Simulation summary

r²SCAN run on amorphous InGaZnO4, O atom (bonded to 1 In, 1 Ga and 1 Zn; 3.04 Å from the defect) at interstitial H (charge -1; as a hydroxyl; nearest metals Zn at 2.3 Å, Ga at 2.5 Å, Zn at 2.8 Å, Ga at 2.9 Å and Ga at 3.2 Å) (remark: such values missed their lab check; a learned potential made the glass; it may ionize in a larger cell; metals trap two of the electrons, and in HSE06 such forms are almost never as stable as charge +1; includes a lasting rearrangement of the glass) finished: electric quadrupole coupling constant C_Q of the O-17 nucleus = 5.39 MHz, asymmetry parameter of the nuclear quadrupole interaction = 0.48